{"compound": "calcium rhodium arsenide Ca2Rh3As", "space_group": "R-3m", "method": "WC", "calculated VBM–CBM gap [eV]": 0.00}
{"compound": "monoclinic HfO2", "space_group": "P21/c", "system": "+2% biaxial strain in the (010) plane", "lab value": "unstrained HfO2 (monoclinic, P21/c): band gap 5.8 eV", "method": "LAK", "calculated VBM–CBM gap [eV]": 4.89}
{"compound": "ordered ScSb0.5P0.5", "space_group": "P63/mmc", "method": "HSE06", "calculated VBM–CBM gap [eV]": 0.00}
{"compound": "BaSrAsI", "space_group": "R3m", "method": "LDA", "calculated VBM–CBM gap [eV]": 1.09}